amorphous HfO2 surface with 6.7 F atoms per nm², reaction [C6H6N]H* + Ru(EtCp)2 → [C6H6N]Ru(EtCp)* + EtCpH (Ru(EtCp)2 = bis(ethylcyclopentadienyl)ruthenium) at a full inhibitor layer of aniline (bound by aniline → aniline*; 3.3 per nm²), in-plane cell area 1.19 nm² | r2SCAN+rVV10 (remark: not checked against measurements; a higher saddle may lie on the way; a spectator ligand has slipped on or left its metal; one patch of a glass that a learned potential made; the slab has a lower form) | transition-state energy relative to the separated reactants 3.62 eV | reaction barrier from the adsorbed state 4.47 eV